[HSE06+D3] platinous sulfide (P4₂/mmc): magnetic moment per atom = 0.0 μB/atom
[PBE0] Rb2SnF6 (Fm-3m): calculated minimum direct band gap = 8.79 eV, crystal density = 3.77 g/cc, decomposition energy (negative if stable) = 22 meV atom⁻¹